Calculated properties

KLiThTe3 [Cmcm, No. 63] was studied in r2SCAN+rVV10, where its average Bader charge of K equals 0.82 e, its average Bader charge of Li equals 0.87 e, its average Bader charge of Th equals 2.05 e and its average Bader charge of Te equals -1.25 e.
Ba2(O2)F2 [C2/m, No. 12] was studied in r2SCAN meta-GGA, where its B0 equals 67 GPa.
CaAu4Zn [Cmcm, No. 63] was studied in r2SCAN meta-GGA, where its real part of the dielectric function at 633 nm equals -18 and its ε″(633 nm) equals 12.
Hf4Ta2Al3C3 [C2/c, No. 15] was studied in r2SCAN meta-GGA, where its calculated electronic band gap equals 0.0 eV.
C16H12F3NO4 [P-1, No. 2] was studied in r2SCAN+rVV10, where its average Bader charge of C equals 0.39 e, its average Bader charge of H equals 0.18 e, its average Bader charge of O equals -1.25 e, its average Bader charge of N equals -1.38 e and its average Bader charge of F equals -0.68 e.
Within r2SCAN meta-GGA, Cu2InGe [P21/m, No. 11] is found to have a maximum ρλ over the transport axes of 12.1 ×10⁻¹⁶ Ω m².
Within r2SCAN+rVV10, C17H13CuN3O6 [C2, No. 5] is found to have a mean atoms-in-molecules (AIM) basin volume for N of 11.1 Å3, a mean atoms-in-molecules (AIM) basin volume for H of 5.1 Å3, a mean atoms-in-molecules (AIM) basin volume for Cu of 10.3 Å3, a mean atoms-in-molecules (AIM) basin volume for C of 9.4 Å3 and a mean atoms-in-molecules (AIM) basin volume for O of 16.6 Å3.
Within r2SCAN meta-GGA, V5W2Cr2 [P-1] is found to have an elastic modulus c11 of 282 GPa, an elastic modulus c12 of 123 GPa, an elastic modulus c13 of 164 GPa, an elastic modulus c22 of 252 GPa, an elastic modulus c23 of 93.5 GPa and an elastic modulus c33 of 258 GPa.
KCoP3O9 [P-6c2, No. 188] was studied in r2SCAN+U, where its average spin moment ms per Co site including the moments it induces equals 3 μ_B.
Within r2SCAN+U, ZnNiP2O7 [P21/c] is found to have a number of electrons in occupied 3d states per Zn atom of 10, a mean energy of the filled zinc 3d states measured from the valence band edge of -4.04 eV, a number of electrons in occupied 3d states per Ni atom of 8.2, a mean energy of the filled nickel 3d states measured from the valence band edge of -2.33 eV, a number of electrons in occupied 3p states per P atom of 1.1 and a mean energy of the filled phosphorus 3p states measured from the valence band edge of -5.74 eV.
Within r2SCAN meta-GGA, YMg2Al9 [R-3m, No. 166] is found to have a CIELAB lightness of 90, a CIE a* of -1, a color parameter b* of -1 and a C* of 1.
Co2NbGa [Fm-3m] was studied in r2SCAN meta-GGA, where its log-log slope of magnetic moment versus volume equals 1.22 and its B equals 205 GPa.
C13H15NOS2 [P21] was studied in HSE06 hybrid DFT, where its calculated direct gap Eg^dir equals 3.88 eV and its calculated electronic band gap Eg with SOC included equals 3.84 eV.
Sc4Pt5Ag [P4/mmm, No. 123] was studied in r2SCAN meta-GGA, where its reflectance at 450 nm equals 39 %, its reflectance at 550 nm equals 43 %, its reflectance at 633 nm equals 48 % and its reflectance at 650 nm equals 49 %.
Mg3Ir2Cu [Cmmm, No. 65] was studied in r2SCAN meta-GGA, where its volume-specific absorption cross-section σ_abs/V of a small sphere in H₂O (400–700 nm) equals 19 μm²/μm³ and its volume-specific absorption cross-section σ_abs/V of a small sphere in H₂O (700–1350 nm) equals 3.8 μm²/μm³.
ordered CaTe0.5Se0.5 [R-3m, No. 166] was studied in r2SCAN+rVV10, where its shear modulus of elasticity equals 31.7 GPa, its modulus of elasticity equals 77.7 GPa, its ν equals 0.22, its density equals 4.14 g/cm3, its B equals 47.0 GPa and its universal elastic anisotropy index equals 0.44.
Within r2SCAN meta-GGA, Hf3SnCN [P-3m1, No. 164] is found to have a real part of the dielectric function at 633 nm of -2.9 and an ε″(633 nm) of 25.
Within r2SCAN+rVV10, C13H11BrN2O [P-1, No. 2] is found to have a number of electrons in occupied 2p states per C atom of 2.8, a mean energy of the filled carbon 2p states measured from the valence band edge of -5.28 eV, a number of electrons in occupied 1s states per H atom of 0.7, a mean energy of the filled hydrogen 1s states measured from the valence band edge of -6.21 eV, a number of electrons in occupied 2p states per O atom of 4.6 and a mean energy of the filled oxygen 2p states measured from the valence band edge of -4.92 eV.
Within r2SCAN meta-GGA, YAu3Ga2 [C2/m, No. 12] is found to have an Im ε_inter at ħω = 0.5 eV of 86, an Im ε_inter at ħω = 0.75 eV of 65, an Im ε_inter at ħω = 1 eV of 42, an Im ε_inter at ħω = 1.25 eV of 32, an Im ε_inter at ħω = 1.5 eV of 31 and an Im ε_inter at ħω = 2 eV of 21.
Within r2SCAN shifted to the HSE06 gap, AgBiOSe [P4/nmm, No. 129] is found to have a refractive index at 589 nm (E ⊥ c) of 3.95 and a refractive index nc at 589 nm of 3.68.
Within r2SCAN meta-GGA, Y2Pt4CuSb3 [P-4m2, No. 115] is found to have a mean atoms-in-molecules (AIM) basin volume for Y of 16.8 Å3, a mean atoms-in-molecules (AIM) basin volume for Pt of 24.1 Å3, a mean atoms-in-molecules (AIM) basin volume for Cu of 14.2 Å3 and a mean atoms-in-molecules (AIM) basin volume for Sb of 20.9 Å3.
Within r2SCAN meta-GGA, Hf2WPd [P4/mmm] (remark: metallic, and in good metals electrons carry most of the heat) is found to have a Pugh ratio (K/G) of 2.71, a longitudinal speed of sound of 4.14 km s⁻¹, a transverse acoustic velocity of 2.06 km s⁻¹, a mean sound speed of 2.31 km s⁻¹, a θD of 262 K and a minimum lattice contribution to the thermal conductivity of 0.67 W/m·K.
HfTiMnCo [P4mm, No. 99] was studied in r2SCAN meta-GGA, where its Ti NQCC (absolute value) equals 5.45 MHz, its Ti NQR frequency ν_NQR (highest line) equals 1.17 MHz, its electric field gradient (EFG) Vzz at manganese nuclei equals 1.98 ×10²¹ V/m², its Mn-site field-gradient asymmetry parameter equals 0.00, its Mn NQCC (absolute value) equals 15.8 MHz and its Mn NQR frequency ν_NQR (highest line) equals 4.73 MHz.
Within r2SCAN meta-GGA, Mg14AgIn [P4/mmm, No. 123] is found to have an average Bader charge of Mg of 0.51 e, an average Bader charge of Ag of -3.74 e and an average Bader charge of In of -3.45 e.
Within r2SCAN meta-GGA, Sr4In3 [R-3, No. 148] is found to have an unscreened Drude plasma energy of 2.24 eV, an unscreened plasma energy (minimum over polarisation directions) of 2.17 eV, a lowest plasmon excitation energy of 9.95 eV, a localized surface plasmon resonance quality factor −ε1/ε2 at 633 nm of 0.60, a fraction of incident sunlight absorbed by an opaque specimen of 37 % and a daylight transmittance of a 10 nm film of 40 %.
CaPbMnBr6 [P-31c] was studied in r2SCAN+U+rVV10, where its formation energy from the elements equals -1.5 eV per atom.
CaScCu2Si2 [P-3m1, No. 164] was studied in r2SCAN meta-GGA, where its reflectance at 450 nm equals 43 %, its reflectance at 550 nm equals 53 %, its reflectance at 633 nm equals 55 % and its reflectance at 650 nm equals 54 %.
NaZrVO5 [C2/c, No. 15] was studied in r2SCAN shifted to the HSE06 gap, where its principal refractive index at 589 nm (14° from a) equals 1.97, its refractive index n along [010] at λ = 589 nm equals 2.02 and its principal refractive index at 589 nm (axis inclined 10° to c) equals 2.08.
Within r2SCAN meta-GGA, Pt3AuZn6 [P21/m] is found to have a Drude plasma energy ħΩ_p of 5.72 eV, an RMS Fermi velocity of 8.03 ×10⁵ m/s, a ρ·λ of 13.2 ×10⁻¹⁶ Ω m², a minimum plasma energy ħω_p of 4.11 eV, a ħω_p (max) of 7.55 eV and a figure of merit ρλ along the optimal transport axis of 7.96 ×10⁻¹⁶ Ω m².
Within r2SCAN meta-GGA, GaSn2 [R-3m, No. 166] is found to have an interband ε2 averaged over 800–2500 nm of 31.
Zr2FeRh [P4/mmm] was studied in r2SCAN meta-GGA, where its hyperbolic bandwidth equals 0.00 eV and its interband ε2 averaged over 800–2500 nm equals 35.
AgZn7Ga4 [P-3m1, No. 164] was studied in r2SCAN meta-GGA, where its NN Zn–Zn separation equals 2.62 Å, its NN Zn–Ga separation equals 2.68 Å and its NN Ag–Zn separation equals 2.73 Å.